Computed values

[r2SCAN+rVV10] RbAgTe [Pmma, orthorhombic]: ⟨q_Bader⟩(Rb) = 0.79 e, ⟨q_Bader⟩(Ag) = -0.05 e, ⟨q_Bader⟩(Te) = -0.74 e
[r2SCAN+rVV10] EuGdAuTe3 [P21/m, monoclinic]: ⟨q_Bader⟩(Eu) = 1.42 e, ⟨q_Bader⟩(Gd) = 1.72 e, ⟨q_Bader⟩(Au) = -0.37 e, ⟨q_Bader⟩(Te) = -0.92 e
[r2SCAN meta-GGA] La2Ru12Si7 [P-6]: ⟨q_Bader⟩(La) = 1.53 e, ⟨q_Bader⟩(Ru) = -0.60 e, ⟨q_Bader⟩(Si) = 0.59 e
[r2SCAN meta-GGA] Ga3AlN4 [P-43m]: ⟨q_Bader⟩(Ga) = 1.64 e, ⟨q_Bader⟩(Al) = 2.48 e, ⟨q_Bader⟩(N) = -1.85 e
[r2SCAN meta-GGA] TlSr2Nb3O10 [P4/mmm, tetragonal]: ⟨q_Bader⟩(Tl) = 0.85 e, ⟨q_Bader⟩(Sr) = 1.64 e, ⟨q_Bader⟩(Nb) = 2.84 e, ⟨q_Bader⟩(O) = -1.27 e
[r2SCAN meta-GGA] Ca5Ge5Si2 [C2/m]: ⟨q_Bader⟩(Ca) = 1.36 e, ⟨q_Bader⟩(Ge) = -1.11 e, ⟨q_Bader⟩(Si) = -0.64 e
[r2SCAN meta-GGA] SrZn2Ga5 [Immm, orthorhombic]: ⟨q_Bader⟩(Sr) = 1.39 e, ⟨q_Bader⟩(Zn) = -0.15 e, ⟨q_Bader⟩(Ga) = -0.22 e
[r2SCAN meta-GGA] Ca2Cu4AuGe3 [P-4m2, tetragonal]: ⟨q_Bader⟩(Ca) = 1.43 e, ⟨q_Bader⟩(Cu) = -0.19 e, ⟨q_Bader⟩(Au) = -0.73 e, ⟨q_Bader⟩(Ge) = -0.45 e
[r2SCAN meta-GGA] Y3Pt4Al2 [C2/m]: ⟨q_Bader⟩(Y) = 1.77 e, ⟨q_Bader⟩(Pt) = -2.19 e, ⟨q_Bader⟩(Al) = 1.72 e
[r2SCAN+U] BaSmFe2O5 [P4/mmm, tetragonal]: ⟨q_Bader⟩(Ba) = 1.57 e, ⟨q_Bader⟩(Sm) = 2.18 e, ⟨q_Bader⟩(Fe) = 1.59 e, ⟨q_Bader⟩(O) = -1.38 e
[r2SCAN meta-GGA] Sc3ZrPt2 [Pmc21]: ⟨q_Bader⟩(Sc) = 1.51 e, ⟨q_Bader⟩(Zr) = 1.40 e, ⟨q_Bader⟩(Pt) = -2.96 e
[r2SCAN meta-GGA] Fr(NH3)NH2 [Pnma]: ⟨q_Bader⟩(Fr) = 0.86 e, ⟨q_Bader⟩(N) = -1.28 e, ⟨q_Bader⟩(H) = 0.34 e
[r2SCAN+rVV10] La4Sb2N2S [C2/m, monoclinic]: ⟨q_Bader⟩(La) = 1.75 e, ⟨q_Bader⟩(Sb) = -1.16 e, ⟨q_Bader⟩(N) = -1.67 e, ⟨q_Bader⟩(S) = -1.37 e
[r2SCAN meta-GGA] SrLaAuGe [F-43m, cubic]: ⟨q_Bader⟩(Sr) = 1.35 e, ⟨q_Bader⟩(La) = 1.50 e, ⟨q_Bader⟩(Au) = -1.25 e, ⟨q_Bader⟩(Ge) = -1.60 e
[r2SCAN meta-GGA] BaPdSi2 [Cmcm, orthorhombic]: ⟨q_Bader⟩(Ba) = 1.23 e, ⟨q_Bader⟩(Pd) = -0.91 e, ⟨q_Bader⟩(Si) = -0.16 e
[r2SCAN+rVV10] Cs3Pb2Cl9 [P-3m1, trigonal]: ⟨q_Bader⟩(Cs) = 0.88 e, ⟨q_Bader⟩(Pb) = 1.47 e, ⟨q_Bader⟩(Cl) = -0.62 e